With r²SCAN+rVV10, we obtain for RbCsGeTeS₂ [No. 12] a calculated minimum direct band gap of 2.04 eV and a calculated E_gap with SO coupling of 1.87 eV.

With r2SCAN meta-GGA, we obtain for Ga₂VTi₃C₂ [No. 156] an optical absorption per unit volume of a small spherical particle in water between 400 and 700 nm of 13 μm²/μm³ and an optical absorption per unit volume of a small spherical particle in water between 700 and 1350 nm of 4.8 μm²/μm³.

Calculations on NaInC₂O₆ [No. 148] with HSE06 hybrid DFT yield a calculated minimum direct band gap of 6.37 eV and a calculated E_gap with SO coupling of 5.47 eV.

Calculations on C₆H₈MnN₂O₄S [No. 63] with r²SCAN+rVV10 yield an electron mass parallel to the b-axis of 1.8 m_e and an electron effective mass along a of 7.8 m_e.

With r²SCAN with spin–orbit coupling, we obtain for C₁₈H₃₀O₂₄Zn₃ [No. 5] a spin splitting ΔEVB of 1 meV and a conduction-band spin splitting of 0.00 meV.

Calculations on RhCo₄Zr [No. 216] with r2SCAN meta-GGA yield a magnetic moment on the zirconium atom of -0.35 Bohr magnetons, a magnetic moment on the cobalt atom of 1.88 Bohr magnetons and a magnetic moment on the rhodium atom of 0.73 Bohr magnetons.

Calculations on BiTl₂LiBr₆ [No. 14] with r²SCAN+rVV10 yield an average Bader volume of Li of 4.0 Å^3, an average Bader volume of Tl of 31.2 Å^3, an average Bader volume of Bi of 21.5 Å^3 and an average Bader volume of Br of 37.0 Å^3.

With r2SCAN meta-GGA, we obtain for VLi₄N₃ [No. 73] an electric field gradient (EFG) Vzz at vanadium nuclei of 2.71 ×10²¹ V/m², a V quadrupolar asymmetry parameter ηQ of 0.14, a modulus of the vanadium nuclear quadrupole coupling e²Qq/h of 3.41 MHz and a highest nuclear quadrupole resonance frequency of vanadium of 0.729 MHz.

With r2SCAN meta-GGA, we obtain for Sn₃In₂Ba [No. 12] a bare conduction-electron plasma energy Ep of 3.91 eV, a lowest principal unscreened plasma frequency of 3.36 eV, a lowest volume plasmon energy Ep of 11.22 eV, a −ε1/ε2 at 633 nm of 0.60, a percentage of solar radiation absorbed by an opaque slab of 29 % and a visible light transmittance of a 10 nm film of 16 %.

With r2SCAN meta-GGA, we obtain for UEu₆O₁₂ [No. 148] an in-plane (ab) hole effective mass of 6.5 m_e and a hole eff. mass (c direction) of 8.5 m_e.

Calculations on AuCuZr₄ [No. 123] with r2SCAN meta-GGA yield a nearest-neighbour Zr–Cu distance of 2.86 Å and a nearest-neighbour Zr–Au distance of 2.98 Å.

With r²SCAN+rVV10 shifted to the HSE06 gap, we obtain for Sr₅As₃F [No. 140] a calculated onset energy in excess of the band gap Eg of 0.21 eV, a direct absorption edge (α = 10 μm⁻¹) of 2.26 eV, a linear absorption coefficient (direct transitions, 589 nm) of 7.2 per μm and a theoretical maximum power conversion efficiency of a 0.5 μm thick solar cell from direct absorption of 27.2 %.

With r2SCAN meta-GGA, we obtain for Th6Mn23-type Fe₂₃Y₆ a shear modulus μ of 65.6 GPa, a modulus of elasticity in tension of 166 GPa, a Poisson's ratio of 0.26, a density of 6.80 g/cm³, a bulk modulus under hydrostatic loading of 117 GPa and a universal anisotropy index A^U of 0.06.

With r2SCAN meta-GGA, we obtain for K₂CaC₂O₆ [No. 166] a conduction-band density-of-states effective mass of 0.85 m_e, an effective DOS Nc (T = 300 K) of 2e+19 cm^-3, a spacing of the two lowest CBs of 0.18 eV, a hole effective mass of 2.5 m_e, a m*_DOS,h of 3.2 m_e and an effective density of states in the valence band at room temperature of 1.5e+20 cm^-3.

Calculations on In₇Ag₂Sr₃ [No. 166] with r2SCAN meta-GGA yield an electric field gradient (EFG) Vzz at silver nuclei of -2.78 ×10²¹ V/m² and an Ag quadrupolar asymmetry parameter ηQ of 0.00.

With r2SCAN meta-GGA, we obtain for CaCo2Si2 [I4/mmm] an interband ε2 at 0.5 eV of 31, an interband ε2 at 0.75 eV of 29, an interband ε2 at 1 eV of 23, an interband ε2 at 1.25 eV of 26, an interband ε2 at 1.5 eV of 18 and an interband ε2 at 2 eV of 12.